Calculated properties

a single Cu adatom on Si(111), with one Cl on each top Si atom was studied in r2SCAN+rVV10, where its nearest-neighbor Cl distance at the lowest-energy site equals 2.31 angstrom, its Δz from the clean surface's topmost atom, at the most stable binding site equals -0.47 angstrom and its abs(ms) of the adatom from Hirshfeld partitioning, lowest-energy adsorption site equals 0.03 μB.